Fe5Ir (Cmmm), (100) surface, 6.1 Å film by PBEsol -> ⟨d<sub>NN</sub>⟩ 2.435 angstrom, slab thickness between the outermost nuclei 4.014 angstrom, min. internuclear distance 2.409 angstrom
(110) Ti<sub>3</sub>Pb<sub>2</sub>O<sub>8</sub> surface (C2/m), 5.3 Å thin film by r2SCAN -> electron affinity 2.7 eV
(110) InNi<sub>2</sub>Zr<sub>2</sub> surface (Cmmm), 7.5 Å thin film by HSE06 -> work function 3.6 eV
Sc2Cu2Sn (P4/mbm), (100) surface, 10.6 Å film by LDA -> work function 3.7 eV
Ga<sub>2</sub>Au<sub>4</sub>Ag<sub>4</sub>Sb (C2/m) by HSE06 -> theoretical band gap 0.0 eV
(110) Ag<sub>2</sub>MgBa<sub>3</sub> surface (P4/mmm), 8.6 Å thin film by r²SCAN+SOC (remark: doubtful: it includes the strain energy of another functional's geometry) -> surface energy σ 0.4 J/m^2
ZnMg<sub>3</sub>O<sub>4</sub> (C2/m), lithium atom occupying a magnesium lattice site (Li<sub>Mg</sub>) (site 3 of 3), substituted fraction x = 1/12 by r2SCAN -> length of lattice vector a 17.84 angstrom, cell parameter along the b axis 3.485 angstrom, c 6.007 angstrom, average bond length at the dopant site (5 nearest neighbors) 2.094 angstrom, ΔV<sub>atom</sub>/V<sub>atom</sub> -0.691 %
(100) Ta<sub>2</sub>Si surface (I4/mcm), 12.3 Å thin film by HSE06 -> work function 3.8 eV